wurtzite AlN (P63mc), Bi on Al's site by hybrid DFT (HSE06) → distance from the Bi atom to its nearest neighbour, N (charge -1) 2.23 Å, displacement of the Bi atom from the lattice site (charge -1) 0.27 Å, distance from the Bi atom to its nearest neighbour, N (charge -2) 2.25 Å, displacement of the Bi atom from the lattice site (charge -2) 0.39 Å
model 2 of the a-SiO2/a-InGaZnO4 interface with a nearby O vacancy and added Cl, in the amorphous SiO2, 5.7 Å away from interface 1 by DFT (r2SCAN) (remark: one site in one model; shallow levels aren't counted) → stable charge across the gap of amorphous InGaZnO4 1 e
reaction Mo((CH3)3CN)2Cl2* + AlH3* → Mo((CH3)3CN)2Cl* + AlH3Cl* on Mo(110) by rev-vdW-DF2 (remark: a lower path, on which other bonds change too, may exist; the barrier may be far too high, as the path may not begin at the reactant's lowest pose) → Mo-Cl distance in the transition state (breaking bond) 3.09 Å, Cl-Al distance in the transition state (forming bond) 2.62 Å, magnitude of the transition state's imaginary frequency (rigid slab) 105 cm-1, net Bader charge on the adsorbate in the transition state -2.10 e, zero-point correction to the forward barrier -0.02 eV
H-passivated Si(001)-(2×1) with +3.0% biaxial in-plane strain, reaction BH3(g) + H* → BH2* + H2(g) (exchange with a surface group; the two bonds swap partners) at a surface Si atom, lateral cell area of 2.51 nm² by r²SCAN+rVV10 → length of the new B-Si bond in the product 1.92 Å
amorphous InGaZnO_x (In/Ga/Zn molar ratio 1/1/4), O atom (bonded to 1 In and 3 Zn; 2.87 Å from the defect) at an O vacancy (charge +2; the missing O was bonded to 2 In, 1 Ga and 1 Zn; nearest metals In at 1.9 Å, Zn at 2.0 Å, Ga at 2.4 Å, In at 2.6 Å and Zn at 3.2 Å) by LAK on r²SCAN geometries (remark: such values missed their lab check; a learned potential made the glass; the sign means little, as η is near 1) → quadrupole coupling C_Q of ¹⁷O 2.41 MHz
the gas-phase dissociative ionization e⁻ + EtPO3H2 → CH3CH2P(O)OH⁺ + OH + 2 e⁻, parent molecule: ethylphosphonic acid by B2GP-PLYP-D3(BJ)//ωB97X-D3(BJ) (remark: not checked against measurements) → thermochemical threshold energy at 0 K 12.36 eV
one Mn atom on suspended single-layer 1T-PtSe2 with a closest-spaced pair of V_Se, one per face by HSE06+rVV10 on r²SCAN+rVV10 geometries (remark: not checked against measurements; leaving the opening costs more) → barrier to pass through the sheet from where it lands 0.87 eV
initially bare Ni(111), after adsorbing 6.4 S per nm², reaction 1/2 S2(g) → S(surface), 0.62 nm² cell by rev-vdW-DF2//r²SCAN+rVV10 (remark: r2SCAN+rVV10 missed its lab check; its electronic state is in doubt) → mean reaction energy (from zero up to this coverage) -2.66 eV, mean reaction energy (from 4.8 per nm² up to this coverage) -2.24 eV
gallium monoarsenide (GaAs), P_i migration, path: the lowest for long-range travel, charge +1 by DFT-PBEsol (remark: a rival form or path lies close; the same calculation in r2SCAN missed its lab check) → migration volume (positive if pressure raises the barrier) -1.0 Å³, slope of the migration barrier with tensile biaxial strain in the (001) plane (minimum over orientations) -18 meV/%, slope of the migration barrier with tensile biaxial strain in the (001) plane (maximum over orientations) 36 meV/%, slope of the migration barrier with tensile strain under uniaxial stress along [110] (minimum over orientations) -43 meV/%, slope of the migration barrier with tensile strain under uniaxial stress along [110] (maximum over orientations) 35 meV/%
SiF3CH3 on Ni-terminated δ-Ni2Si(100), axes b < a < c by r²SCAN+rVV10//rev-vdW-DF2 (remark: the same calculation in rev-vdW-DF2 missed its lab check) → adsorption energy (negative if bound) -0.61 eV, formation energy (against CH4(g), SiH4(g), HF(g) and H2(g)) -4.73 eV
4H-carborundum (P6_3mc), Os substitutional on Si, cubic-like Si lattice site (k), N↑ − N↓ = 1 at charge +1 and 0 at charge 0 (moments in μB), local-minimum but not lowest-energy structure at charge 0 by HISS + one-dimensional multiphonon theory with HSE06 coupling (remark: from an extrapolated curve; other routes probably dominate; such values missed their lab check badly, and real capture can be far faster) → direct multiphonon capture cross-section at 300 K (hole capture at charge 0) 2.2e-21 cm²
an isolated pair of neutral He and Se atoms, lowest electronic state found, relative to the separate atoms by scalar-relativistic Hartree-Fock (remark: not checked against measurements) → interaction energy (0.3 Å apart) 569.6 eV, interaction energy (0.35 Å apart) 398.7 eV, interaction energy (0.4 Å apart) 291.6 eV, interaction energy (0.45 Å apart) 219.4 eV, interaction energy (0.5 Å apart) 167.2 eV, interaction energy (0.6 Å apart) 98.04 eV
vacuum-separated Hf0.5Zr0.5O2 (-111) slab containing 5 cation layers and constructed from the monoclinic structure (space group P21/c), alternating Hf and Zr planes, 2 O replaced by NH per 44 Å² cell on each surface by r²SCAN+rVV10 (remark: not checked against measurements) → effective coordination number in cation layer 1 (counted from the surface, mean of both faces) 6.0, effective coordination number in cation layer 2 (counted from the surface, mean of both faces) 6.8, effective coordination number in cation layer 3 (counted from the surface, mean of both faces) 6.7
non-crystalline In-Ga oxide of metal composition In:Ga = 2:1, O atom (bonded to 2 In and 1 Ga at 1.83 to 2.11 Å), melt-quench model no. 2, without defects by LAK on r²SCAN geometries (remark: such values missed their lab check; a learned potential made the glass) → quadrupole coupling C_Q of ¹⁷O 4.05 MHz
amorphous InGaZnO4 with a surface OH concentration of 6.9 per nm², reaction O-GaEt2* + H2O → O-GaEt(OH)* + C2H6 (co-reactant's ligand exchange; following O-H* + GaEt3 → O-GaEt2* + C2H6; the grafted Ga is bonded to two O of the surface), lateral cell area of 1.16 nm² by rev-vdW-DF2//r²SCAN+rVV10 (remark: r2SCAN+rVV10 missed its lab check on barriers; a lower path may exist; one patch of a glass that a learned potential made; other bonds change too) → activation barrier (from the adsorbed state) 1.20 eV
the reaction CH2NH* → CHNH* + H* on Mo/N-terminated β-Mo2N(001) by r²SCAN+rVV10//rev-vdW-DF2 (remark: not checked against measurements) → reaction energy (each species adsorbed separately) 0.03 eV
near-interface V_O at Si(001)/SiO2, interface model 2, a-SiO2 side, 5.2 Å from interface 1, site with 2 Si nearest neighbors by TASK (remark: one site in one model; a metastable level in HSE06; the same calculation in HSE06 missed its lab check) → transition level above valence band of Si (+2/+1) 0.07 eV
one Au atom on free-standing monolayer 1T-PtSe2 with one Se vacancy in the upper face by RPBE on r²SCAN+rVV10 geometries (remark: the same calculation in r2SCAN+rVV10 missed its lab check) → binding energy (at its deepest site, against the free atom, positive if bound) 2.12 eV, energy relative to the free atom (at the transition state for passing through) 0.26 eV, energy relative to an adatom on the pristine sheet (at its deepest site) -1.42 eV, energy relative to an adatom on the pristine sheet (at the transition state for passing through) 0.97 eV
amorphous InGaZnO_x (In/Ga/Zn molar ratio 2/2/1), O atom (bonded to 1 In, 1 Ga and 1 Zn; 2.51 Å from the defect) at interstitial H (charge +1; as a hydroxyl; nearest metals Zn at 2.3 Å, In at 2.5 Å, Zn at 2.6 Å, In at 2.6 Å and In at 2.8 Å) by DFT (r2SCAN) (remark: not checked against measurements; a learned potential made the glass; without the cell's charged background, about 0.2 eV higher per unit of positive charge; with the core hole its sign may differ) → initial-state O 1s binding-energy shift (relative to its element's mean in the defect-free film) -0.07 eV, initial-state O 1s binding-energy shift (relative to the same atom without the defect) 0.02 eV
gaseous ZrCl2(OMe)2, name: dichlorodimethoxozirconium by PBE0-D3(BJ)//ωB97X-D3(BJ) (remark: not checked against measurements) → vertical ionization energy 10.23 eV, adiabatic ionization energy 9.81 eV, adiabatic electron affinity 0.44 eV, anion vertical detachment energy 1.69 eV
α-AlF3(01-12) at its sixfold site, ligand transfer F* + SiCl3(CH3) → Cl* + SiFCl2(CH3), which hands Cl to a top Al atom (originally bonded to 6 F), 1.92 nm² cell by r²SCAN+rVV10 → zero-point correction to the adsorption energy before reaction 0.03 eV, zero-point correction to the reaction energy (from the separated reactants to the separated products) 0.00 eV
reaction CH2FCF3⁺(g) → CF3CHF(g) + H⁺(g), parent molecule: 1,1,1,2-tetrafluoroethane by ωB97M-V//ωB97X-D3(BJ) (remark: not checked against measurements) → dissociation energy at 0 K 5.83 eV
reaction WClBr(g) + e⁻ → WCl⁺(g) + Br(g) + 2e⁻ by PBE0-D3(BJ)//ωB97X-D3(BJ) (remark: not checked against measurements; a ground state's spin is unsure) → thermochemical threshold energy at 0 K 11.86 eV
zirconium(IV) silicate (ZrSiO4) (I4_1/amd), As substitutional on Zr, growth conditions chosen to minimise the dopant's formation energy, chemical potentials of -1.15 eV (As) and -8.81 eV (Zr) referenced to the elements by r²SCAN with HSE06 band edges + a polaron self-interaction correction (remark: not checked against measurements) → formation energy with Fermi level at valence band top (charge 0) 3.44 eV